{"compound": "antiphase boundary on (1 1 0) with displacement vector 1/2[1 -1 0] in L12 Al3Sc", "method": "DFT (r2SCAN)", "V_exc per unit area [angstrom]": 0.19, "d_min(Al-Al) [angstrom]": 2.88, "shortest Al–Sc interatomic distance [angstrom]": 2.84, "d_min(Sc-Sc) [angstrom]": 3.18}
{"compound": "asymmetric 44.4° grain boundary (1 -11 5)/(-1 -1 1) (Σ21) in fluorite CoSi2", "method": "DFT (r2SCAN)", "V_exc per unit area [angstrom]": 0.25, "d_min(Si-Si) [angstrom]": 2.33, "shortest Si–Co interatomic distance [angstrom]": 2.17, "d_min(Co-Co) [angstrom]": 2.60}
{"compound": "asymmetric 61.9° grain boundary (1 -5 5)/(-7 -1 1) (Σ17) in fluorite PtAl2", "method": "DFT (r2SCAN)", "remark": "may depend on the cell's size", "V_exc per unit area [angstrom]": -0.33, "d_min(Al-Al) [angstrom]": 2.66, "shortest Al–Pt interatomic distance [angstrom]": 2.43, "d_min(Pt-Pt) [angstrom]": 2.98}
{"compound": "asymmetric 50.1° grain boundary (2 -3 0)/(-2 8 -7) (Σ39) in CsCl-type NiAl", "method": "DFT (r2SCAN)", "V_exc per unit area [angstrom]": 0.34, "d_min(Al-Al) [angstrom]": 2.56, "shortest Al–Ni interatomic distance [angstrom]": 2.26, "d_min(Ni-Ni) [angstrom]": 2.41}
{"compound": "asymmetric 22.6° grain boundary (13 -11 3)/(7 13 -9) (Σ13) in bcc Mo", "method": "DFT (r2SCAN)", "V_exc per unit area [angstrom]": 0.21, "d_min(Mo-Mo) [angstrom]": 2.45}
{"compound": "86° asymmetric boundary in hcp ruthenium where an (8 -9 1 5) plane meets an (4 -3 -1 -15) plane", "method": "DFT (r2SCAN)", "V_exc per unit area [angstrom]": 0.33, "d_min(Ru-Ru) [angstrom]": 2.38}
{"compound": "a fault with a vector of about [0.67 -0.33 0.16], which began as the Al-rich antiphase boundary on (1 1 1) with displacement vector 1/2[1 -1 1] in CsCl-type IrAl", "method": "DFT (r2SCAN)", "remark": "it slid to another displacement vector as it relaxed", "excess volume per area (against the perfect crystal with as many atoms) [Å]": 0.38, "d_min(Al-Al) [angstrom]": 2.58, "shortest Al–Ir interatomic distance [angstrom]": 2.51, "d_min(Ir-Ir) [angstrom]": 2.97}